formula  space group  system  theory  result
hafnium cobalt phosphide Hf4CoP  I422  -  DFT (PBEsol)  lowest optical phonon at the zone centre (negative if imaginary) 26.47 cm⁻¹
τ-AlMn  -  +0.5% uniaxial strain along [100]  PBEsol+DMFT  largest lasting moment of a d shell in the paramagnet 2.529 μB; largest instantaneous moment of a d shell 2.940 μB
intermetallic TiRhCu2  P4/nmm  -  r2SCAN meta-GGA  volume 13.3 Å³/atom
intermetallic HfZrCr2Mo2  Imm2  -  HSE06 hybrid DFT  density of states within about 0.4 eV of the Fermi level 0.483 states/eV per atom; shear modulus (Hill average) 64.90 GPa; Young's modulus (Hill average) 176.1 GPa; highest zone-centre vibration of the computed cell 333.8 cm⁻¹; energy of mixing from HfZrCr4 and HfZrMo4 in the F-43m structure 21.41 meV/atom; Poisson's ratio (Hill average) 0.357